DFT results

| Crystal | Case | Functional | Remark | Electronic reaction energy [eV] | Reaction free energy with each gas at 1 bar (200 °C) [eV] | Reaction free energy with each gas at 1 bar (300 °C) [eV] | Reaction free energy with each gas at 1 bar (400 °C) [eV] |
|---|---|---|---|---|---|---|---|
| the reaction Ru(EtCp)(dmpd)(g) + 4 CH3CH2OH(g) → Ru(s) + 4 CH3CHO(g) + 7 C2H4(g) | dmpd: 2,4-dimethylpentadienyl | rev-vdW-DF2 | this method missed its lab check, putting depositions too far uphill | 5.88 | 0.17 | -0.86 | -1.88 |
| reaction MoCp(CO)2(NO)(g) + 2/3 CH3CH2OH(g) → Mo(s) + 5/6 CpH(g) + 1/6 CH2CHCCH(g) + 2/3 CH3CHO(g) + 3/2 CO2(g) + 2/3 HCN(g) + 1/6 N2(g) | - | optB88-vdW//rev-vdW-DF2 | this method missed its lab check, putting depositions too far uphill | 0.38 | -1.35 | -1.67 | -2.00 |
| reaction Pt(CH3)2(CO)2(g) → Pt(s) + 2 CO(g) + 2 CH3(g) | - | optB88-vdW//rev-vdW-DF2 | this method missed its lab check, putting depositions too far uphill | 4.02 | 1.71 | 1.30 | 0.89 |
| the reaction Ni(dmap)2(g) + 3 SiH2Cl2(g) → NiSi2(s) + CH3N(CH3)CH2C(CH3)O(g) + CH3NCH2(g) + SiCl2(g) + 3/2 C2H2(g) + 5/2 H2(g) + 4 HCl(g) + H2O(g) | dmap: 1-dimethylamino-2-propoxide | optB88-vdW//rev-vdW-DF2 | this method missed its lab check, putting depositions too far uphill | 9.05 | 2.35 | 1.13 | -0.09 |
| reaction 5 MoI4(g) + 38/3 SiH3Cl(g) → Mo5Si3(s) + 20/3 SiClI3(g) + 3 SiCl2(g) + 19 H2(g) | - | r2SCAN+rVV10//rev-vdW-DF2 | this method missed its lab check, putting depositions too far uphill | -5.86 | -11.40 | -12.40 | -13.43 |
| reaction Rh(acac)(cod)(g) + 53/2 N2O(g) → Rh(s) + 13 CO2(g) + 7 H2(g) + 53/2 N2(g) + 5/2 H2O(g) | acac: acetylacetonate, cod: 1,5-cyclooctadiene | RPBE//rev-vdW-DF2 | this method missed its lab check, putting depositions too far uphill | -62.44 | -79.69 | -82.75 | -85.88 |
| the reaction IrCp(CO)2(g) + 1/2 CH3CH2OH(g) → Ir(s) + CpH(g) + 1/2 CH3CHO(g) + 2 CO(g) | - | RPBE//rev-vdW-DF2 | this method missed its lab check, putting depositions too far uphill | 1.63 | 0.04 | -0.25 | -0.54 |
| the reaction Cu(hfac)(vtms)(g) + 3 [Al(CH3)2Cl]2(g) → CuAl2(s) + Al(hfac)(CH3)2(g) + 3 Al(CH3)Cl2(g) + vtms(g) + 7/3 CH3CCH(g) + 35/6 H2(g) | hfac: hexafluoroacetylacetonate, vtms: vinyltrimethylsilane, SiC5H12 | RPBE//rev-vdW-DF2 | this method missed its lab check, putting depositions too far uphill | 7.77 | 0.74 | -0.47 | -1.68 |
| reaction of gaseous Ti(C6H6)2 with 2 SiH3N(CH3)2(g) to give solid TiSi2, 2 C6H6(g), 2 CH3NCH2(g) and 4 H2(g) | - | r2SCAN+rVV10//rev-vdW-DF2 | this method missed its lab check, putting depositions too far uphill | 1.46 | -1.91 | -2.52 | -3.13 |
| reaction 6 AlH3(N(CH3)3)(g) + 1/2 [ScBr3]2(g) → Al3Sc(s) + 3 AlBr(g) + 6 N(CH3)3(g) + 9 H2(g) | - | r2SCAN+rVV10//rev-vdW-DF2 | this method missed its lab check, putting depositions too far uphill | 6.12 | -1.19 | -2.60 | -4.03 |
| reaction CoCp(CO)2(g) + 2/3 Si3H8(g) → CoSi2(s) + 5/2 C2H2(g) + 2 CO(g) + 8/3 H2(g) | - | r2SCAN+rVV10//rev-vdW-DF2 | this method missed its lab check, putting depositions too far uphill | 5.44 | 1.52 | 0.80 | 0.07 |
| reaction 4 PtSi(s) + PtF6(g) → 5/2 Pt2Si(s) + 3/2 SiF4(g) | - | r2SCAN+rVV10//rev-vdW-DF2 | this method missed its lab check, putting depositions too far uphill | -16.97 | -17.10 | -17.14 | -17.17 |
| reaction NbCp(CO)4(g) + 2 SiH4(g) → NbSi2(s) + 5/2 C2H2(g) + 4 CO(g) + 4 H2(g) | - | rev-vdW-DF2 | this method missed its lab check, putting depositions too far uphill | 7.31 | 1.82 | 0.79 | -0.24 |
| the reaction Co(iPr-dad)2(g) + Al(C2H5)3(g) → CoAl(s) + 9 C2H4(g) + 4 HCN(g) + 7/2 H2(g) | iPr-dad: 1,4-diisopropyl-1,4-diazabutadiene | rev-vdW-DF2 | this method missed its lab check, putting depositions too far uphill | 12.39 | 0.30 | -1.87 | -4.03 |
| reaction Ru(Me-amd)2(CO)2(g) + 2 [Al(CH3)2Cl]2(g) → RuAl2(s) + 2 Al(CH3)Cl2(g) + 2 CH3CHNCH3(g) + CH2NH(g) + HCN(g) + 2 CO(g) + 6 CH3(g) | Me-amd: N,N'-dimethylacetamidinate | rev-vdW-DF2 | this method missed its lab check, putting depositions too far uphill | 16.51 | 7.65 | 6.03 | 4.43 |
| the reaction Rh(C2H4)2Cp(g) → Rh(s) + 23/4 C(s) + 13/4 CH4(g) | - | rev-vdW-DF2 | this method missed its lab check, putting depositions too far uphill | -4.73 | -6.01 | -6.25 | -6.48 |
| reaction Sc(Me-amd)Cp2(g) + Al(N(CH3)2)3(g) → ScAl(s) + 3 CH3NCH2(g) + 6 C2H2(g) + 2 HCN(g) + 4 H2(g) | Me-amd: N,N'-dimethylacetamidinate | RPBE//rev-vdW-DF2 | this method missed its lab check, putting depositions too far uphill | 21.17 | 9.89 | 7.91 | 5.92 |
| reaction TiBr4(g) + 13/3 Al(CH3)3(g) + 13/2 H2(g) → Al3Ti(s) + 4/3 AlBr3(g) + 13 CH4(g) | - | rev-vdW-DF2 | this method missed its lab check, putting depositions too far uphill | -9.42 | -8.54 | -8.58 | -8.58 |
| reaction 27 Mo(s) + Mo(PhMe)2(g) → 14 Mo2C(s) + 8 H2(g) | - | rev-vdW-DF2 | this method missed its lab check, putting depositions too far uphill | -8.53 | -14.46 | -15.25 | -16.10 |
| reaction 3 Rh(acac)3(g) + 4 SiH4(g) → Rh3Si4(s) + 9 CH3CCH(g) + 9 CH2CO(g) + 7/2 H2(g) + 9 H2O(g) | acac: acetylacetonate | optB88-vdW//rev-vdW-DF2 | this method missed its lab check, putting depositions too far uphill | 23.52 | 3.20 | -0.69 | -4.56 |
| reaction 2 Ni(Me-amd)2(g) + 1/2 Si2H6(g) → Ni2Si(s) + 4 CH3CHNCH3(g) + 4 HCN(g) + 7/2 H2(g) | Me-amd: N,N'-dimethylacetamidinate | rev-vdW-DF2 | this method missed its lab check, putting depositions too far uphill | 3.91 | -3.25 | -4.53 | -5.81 |
| reaction of gaseous W(CO)6 with 2 SiH3CH3(g) to give solid WSi2, 6 CO(g), 2 H2(g) and 2 CH4(g) | - | r2SCAN+rVV10//rev-vdW-DF2 | this method missed its lab check, putting depositions too far uphill | 3.22 | -1.35 | -2.24 | -3.12 |
| reaction Co(CO)4(g) + SiH3CH3(g) → CoSi(s) + 4 CO(g) + 3/2 H2(g) + CH3(g) | - | r2SCAN+rVV10//rev-vdW-DF2 | this method missed its lab check, putting depositions too far uphill | 3.34 | 0.29 | -0.28 | -0.84 |